Q: What does GGA-PBEsol give for the HfTaC2(110) surface (space group No. 123) (t_film = 11.3 Å)?
A: The specific surface energy is 1.8 J/m².

Task: estimate the PET-OMAD-S+D3(BJ) (machine-learned potential) result for the NbAs2(100) surface (space group No. 12) (t_film = 4.1 Å).
Answer: specific surface energy 1.7 J/m²

Task: estimate the AM05 result for the rocksalt RbF(001) surface (t_film = 17.2 Å).
Answer: specific surface energy 0.2 J/m²

Task: estimate the GGA-PBEsol result for the rutile RuO2(001) surface (t_film = 6.2 Å).
Answer: specific surface energy 2.0 J/m²